Simulation summary

1. AcMgO6Os [P312]: r²SCAN hull distance 9 meV/atom, E_coh 5.64 eV atom⁻¹, density 7.13 g cm⁻³, heat of formation with spin-orbit effects included -2.263 eV atom⁻¹
2. AlCa2CuO5 [Ima2]: r²SCAN ρλ along the worst axis 817 ×10⁻¹⁶ Ω m²